Computed values

Compound & Case & Method & Remark & Energy of the heaped or upright form less the flat-lying form [eV] \\
\hline
6-atom Cu cluster on the Pt(111) surface & non-reacted adsorption configuration & r2SCAN+rVV10 & this method missed its lab check; the program warned about an electronic state & 0.88 \\
a 4-atom Ni cluster on bare ZrN(100) & unreacted with the surface & r2SCAN+rVV10 & this method missed its lab check; the flat form isn't level & 0.00 \\
a 5-atom Ru cluster on monolayer WSe2 & unreacted with the surface & r2SCAN+rVV10 & this method missed its lab check & -1.71 \\
Bi_5 on clean distorted-cubic TaN(100) & non-reacted adsorption configuration & r2SCAN+rVV10 & this method missed its lab check; a larger cell may hold a lower, longer shape; the slab's magnetism may be an artefact; a soft, vacancy-free slab, unlike the real crystal & 0.71 \\
6-atom aluminum cluster on the bare (0001) face of β-Si3N4 & non-reacted adsorption configuration & r2SCAN+rVV10 & this method missed its lab check; the surface is metastable, as it has a lower form; the flat form isn't level & 0.68 \\
6-atom Zn cluster on the W(110) surface & non-reacted adsorption configuration & r2SCAN+rVV10 & this method missed its lab check; a larger cell may hold a lower, longer shape & 1.20 \\
zinc cluster (n = 2) on a bare alpha-phase Al2O3(0001) substrate & non-reacted adsorption configuration & HSE06+D3(BJ)//r2SCAN+rVV10 & the same calculation in r2SCAN+rVV10 missed its lab check; may include a change of the surface itself; a much lower form may have been missed & 1.52 \\
a 2-atom Sb cluster on Si(111), with one CH3 on each top Si atom & unreacted with the surface & HSE06+D3(BJ)//r2SCAN+rVV10 & the same calculation in r2SCAN+rVV10 missed its lab check & 0.10 \\
molybdenum cluster (n = 6) on a monolayer MoSe2 support & non-reacted adsorption configuration & DFT-PBEsol & the same calculation in r2SCAN+rVV10 missed its lab check; rests on an intact structure that is metastable against reacting with the surface & -2.49 \\
a 6-atom Mo cluster on bare NiAl(110) & unreacted with the surface & r2SCAN+rVV10 & this method missed its lab check; a larger cell may hold a lower, longer shape & 0.57 \\
4-atom Cu cluster on the bare m-HfO2(-111) surface & non-reacted adsorption configuration & HSE06+D3(BJ)//r2SCAN+rVV10 & the same calculation in r2SCAN+rVV10 missed its lab check & 0.20 \\
5-atom Sb cluster on the Ta(110) surface & non-reacted adsorption configuration & r2SCAN+rVV10 & this method missed its lab check & 5.26 \\
6-atom Ta cluster on the Cu(111) surface & non-reacted adsorption configuration & DFT-PBEsol & the same calculation in r2SCAN+rVV10 missed its lab check; a larger cell may hold a lower, longer shape & -0.45 \\
ruthenium cluster (n = 5) on a bare alpha-phase MoO3(010) substrate & non-reacted adsorption configuration & r2SCAN+rVV10 & this method missed its lab check; may include a change of the surface itself; an atom lies within the surface & 0.13 \\
a 2-atom Mn cluster on graphene & unreacted with the surface & r2SCAN+rVV10 & this method missed its lab check & 0.34 \\
a 5-atom Co cluster on bare WC(0001), ending in W & unreacted with the surface & r2SCAN+rVV10 & this method missed its lab check & 1.41 \\